| Compound | Symmetry | Method | Remark | Result |
|---|---|---|---|---|
| In2NiPt2ZnZr3 | Amm2, No. 38 | r2SCAN | - | free-carrier plasma frequency 3.03 eV; √⟨v_F²⟩ 4.63 ×10⁵ m/s; ρ0 × λ 27.9 ×10⁻¹⁶ Ω m²; smallest principal plasma frequency 0.97 eV; highest plasma frequency ωp in any direction 5.03 eV; ρλ product along the best axis 10.8 ×10⁻¹⁶ Ω m² |
| barium metatantalate | Pbam, No. 55 | r2SCAN | - | energy offset between the first and second valence bands 0.00 eV |
| FI2InV | P4/mmm, No. 123 | r2SCAN+U+rVV10 | - | enthalpy of formation -1.21 eV atom⁻¹ |
| LiNpO3Rb | Cmcm, No. 63 | r2SCAN+U | - | abs(m_spin) on Np (SOC) 2.49 μ_B |
| Bi2HgSn2 | P4/mbm, No. 127 | r2SCAN+rVV10 | - | volumetric mass density 9.52 g cm⁻³ |
| Ni2MnSe4 | C2/m | r2SCAN | - | bulk modulus B0 66 GPa |
| Cd2Cr3O8 | P-1, No. 2 | r2SCAN+U | - | average net Bader charge per Cd atom 1.40 e; average net Bader charge per Cr atom 2.06 e; average net Bader charge per O atom -1.12 e |
| EuAlTeO6 | P312 | r2SCAN | - | mean atomic volume 12.3 Å3/atom |
| GeInMg2 | P2_1/m, No. 11 | r2SCAN | - | germanium 4p occupation number per atom 3.8; centre of gravity of the occupied Ge 4p states with respect to the Fermi energy -2.90 eV |
| C6CoK2N6Na | P2_1/c, No. 14 | r2SCAN | - | nitrogen 2p occupation number per atom 3.7; nitrogen 2p band centre (filled states only, valence band top at zero) -1.95 eV |
| HfPtSi2 | Cmcm, No. 63 | r2SCAN | metallic, and in good metals electrons carry most of the heat | ratio of bulk modulus to shear modulus 2.20; speed of longitudinal sound waves 5.03 km s⁻¹; transverse acoustic velocity 2.67 km s⁻¹; average sound speed v_avg 2.99 km s⁻¹; θD 352 K; minimum lattice thermal conductivity 0.90 W m⁻¹ K⁻¹ |
| GePd5Ti | P4/mmm, No. 123 | r2SCAN | - | reflectance at a wavelength of 450 nm 61 %; reflectance at a wavelength of 550 nm 64 %; reflectance at a wavelength of 633 nm 64 %; reflectance at a wavelength of 650 nm 63 % |
| HfPd2Sn | Pmmn, No. 59 | HSE06 | - | theoretical band-gap energy 0.00 eV |
| LaRh9Sr2 | R-3m, No. 166 | r2SCAN | - | bare intraband plasma frequency ħω_p 3.40 eV; lowest principal unscreened plasma frequency 2.48 eV; lowest volume plasmon energy Ep 9.98 eV; localized surface plasmon resonance quality factor −ε1/ε2 at 633 nm 0.40; solar absorptance of an opaque sample 32 %; light transmittance τv of a 10 nm layer 19 % |
| HfNF | P21/c | r2SCAN shifted to the HSE06 gap | - | n(589 nm) for E ⊥ bc 2.00; RI at 589 nm (along c) 2.43; n (E ∥ b, λ = 589 nm) 2.47 |
| Ag2Ga4Mg3Zn2 | P-3m1, No. 164 | r2SCAN | - | width of the hyperbolic frequency range 0.00 eV; average imaginary part of the interband relative permittivity (800–2500 nm) 45 |
| AgCu7 | P4/mmm, No. 123 | r2SCAN | - | elastic stiffness C11 224 GPa; elastic stiffness C12 92.6 GPa; elastic stiffness C13 140 GPa; elastic stiffness C33 169 GPa; elastic stiffness C44 81.7 GPa; elastic stiffness C66 39.3 GPa |
| AlLa5Sn2 | I4/mcm, No. 140 | r2SCAN | - | net magnetic moment μ 0.23 μB per atom |
| CoCuGaTi | F-43m, No. 216 | r2SCAN | - | bulk modulus B0 156 GPa |
| Ag3CrO4F | P-43m | r2SCAN | - | ratio of bulk modulus to shear modulus 12.2; speed of longitudinal sound waves 3.77 km s⁻¹; transverse acoustic velocity 1.03 km s⁻¹; average sound speed v_avg 1.17 km s⁻¹; θD 144 K; minimum lattice thermal conductivity 0.55 W m⁻¹ K⁻¹ |
| Ga3PdSc3 | C2/m, No. 12 | r2SCAN | - | real part of the dielectric function at 633 nm -2.7; imaginary part of the relative permittivity at 633 nm 14 |
| C17H17N3OS | P-1, No. 2 | r2SCAN+rVV10 | - | magnitude of the S quadrupole coupling constant 27.1 MHz; position of the highest-frequency peak in the sulfur NQR spectrum 14.4 MHz |
| Al5BaSr2 | P6_3/mmc, No. 194 | r2SCAN | - | magnitude of the Sr quadrupole coupling constant 8.61 MHz; position of the highest-frequency peak in the strontium NQR spectrum 1.43 MHz |
| La21Fe8C12Sb7 | Fm-3m | r2SCAN | - | bulk modulus B0 61 GPa |
| AsCoZr | Pnma, No. 62 | r2SCAN | - | volume dependence of the magnetic moment, ∂ln m/∂ln V 16.0; incompressibility K 165 GPa |
| N4PtSr8 | R-3m, No. 166 | r2SCAN+rVV10 | - | strontium 4d density of states at the Fermi energy per eV per strontium atom 0.097; platinum 5d density of states at the Fermi energy per eV per platinum atom 0.044; nitrogen 2p density of states at the Fermi energy per eV per nitrogen atom 0.074 |
| AuCa2Pd | P2_1/m, No. 11 | r2SCAN | - | average net Bader charge per Ca atom 1.38 e; average net Bader charge per Pd atom -1.36 e; average net Bader charge per Au atom -1.39 e |
| Cs3Ce2TbS6 | C2/m | r2SCAN+rVV10 | 4f levels left out | energy above the convex hull 5 meV per atom; volumetric mass density 4.66 g cm⁻³; net magnetic moment excluding Tb 4f moments 0.00 μB per formula unit |
| ScMgZrCu | P4mm | r2SCAN | - | distance between the nearest magnesium and copper atoms 2.76 Å; distance between the nearest scandium and copper atoms 2.78 Å; shortest Zr–Zr distance 3.12 Å |
| AuInTe2 | Pbcn, No. 60 | r2SCAN+SOC | - | spin-orbit-induced spin splitting in the valence band 0.00 meV; valence-band spin-splitting coefficient α 0.00 eV Å; magnitude of the conduction-band spin splitting 0.00 meV; CB spin-splitting coefficient α 0.00 eV Å |
| F6LiSrV | P312, No. 149 | r2SCAN+U shifted to the HSE06 gap | - | static refractive index n(0) 1.45; ion-clamped dielectric constant 2.12; refractive index n (λ = 589 nm) 1.46; Δn (long-wavelength limit) 0.005; birefringence Δn at 589 nm 0.005; Abbe's number 82 |
| Co3Ga2MnV2 | Pn-3m, No. 224 | r2SCAN | - | position of the highest-frequency peak in the gallium NQR spectrum 3.94 MHz |